| formula | system | theory | remark | highest harmonic vibrational frequency of the adsorbate [1/cm] |
|---|---|---|---|---|
| CH3 on the Al-terminated (110) surface of γ-TiAl bearing 11.0 C atoms per nm² | surface cell area 1.37 nm² | rev-vdW-DF2 | the surface itself rearranges; the layer rearranges into a lower form than its reference; the layer has a lower arrangement that the search missed; may include a further rebuilding of the surface | 2997 |